{"formula": "GaAs with 40% AlAs, doped with 10^18 cm⁻³ Zn, grown at 650 °C with anion share 0.3", "xc": "r2SCAN", "remark": "an upper limit", "log10(compensating charge concentration [cm^-3])": 12}
{"formula": "monoclinic Cl6Li2Pd", "sg": "C2/m, no. 12", "xc": "DFT-HSE06", "calculated minimum direct band gap [eV]": 2.22}
{"formula": "ZnBeTe2", "sg": "P-4m2", "xc": "DFT-r2SCAN", "calculated minimum direct band gap [eV]": 2.47}
{"formula": "monoclinic Ge2InO8Sb", "sg": "C2/c, no. 15", "xc": "DFT-HSE06", "calculated VBM–CBM gap [eV]": 3.46}